r2SCAN meta-GGA run on polar Pca2₁ phase of ZrO2 with 3.12 cat.% Sr and 6.25 cat.% Nb, zero pressure, one Zr29Nb2SrO64 SQS (remark: not checked against measurements) finished: ⟨ε∞⟩ = 5.09
r2SCAN meta-GGA run on tetragonal (P42/nmc) ZrO2 with Nd on 6.25% of the cation sites and compensating vacancies on 1.56% of the O sites, clamped to the polar phase's (111) plane at +2% biaxial strain, in its own lowest orientation, one quasi-random Zr30Nd2O63 cell (remark: not checked against measurements; the tetragonal cell is distorted, and is tetragonal only on average) finished: ⟨ε∞⟩ = 4.94
GGA-PBEsol run on polar Pca2₁ phase of HfO2 with 6.25 cat.% Sc and 6.25 cat.% V, zero pressure, one Hf28Sc2V2O64 SQS (remark: not checked against measurements) finished: ⟨ε∞⟩ = 5.44
HSE06 hybrid DFT run on P42/nmc-phase Hf0.5Zr0.5O2 whose cation sites are 6.25% Y and whose anion sites are 3.12% Cl, zero pressure, one Hf15Zr15Y2O62Cl2 SQS (remark: not checked against measurements; the tetragonal cell is distorted, and is tetragonal only on average) finished: ⟨ε∞⟩ = 4.53
HSE06 hybrid DFT run on ZrO2 in the polar orthorhombic Pca2_1 structure with N substituted on 1.56% and H on 1.56% of the anion sites, Zr32O62NH supercell, cell shape and volume relaxed to zero stress (remark: not checked against measurements) finished: ⟨ε∞⟩ = 4.75
DFT-LDA run on tetragonal (P42/nmc) Hf0.75Zr0.25O2 with Ti on 6.25% of the cation sites, stress-free, one quasi-random Hf23Zr7Ti2O64 cell (remark: not checked against measurements; the cell is held, and may deform if free; the atoms moved further after the cell was relaxed, which leaves some stress) finished: ⟨ε∞⟩ = 5.38
DFT-LDA run on Al/P co-substituted HfO2 (monoclinic, P21/c) with cation fractions of 3.12% and 3.12%, respectively, zero pressure, one Hf30AlPO64 SQS (remark: not checked against measurements) finished: ⟨ε∞⟩ = 4.88
r2SCAN+rVV10 run on tetragonal (P42/nmc) ZrO2 with Sc on 12.5% of the cation sites and compensating vacancies on 3.12% of the O sites, clamped to the polar phase's (111) plane at +2% biaxial strain, in its own lowest orientation, one quasi-random Zr28Sc4O62 cell (remark: not checked against measurements; the tetragonal cell is distorted, and is tetragonal only on average) finished: ⟨ε∞⟩ = 4.95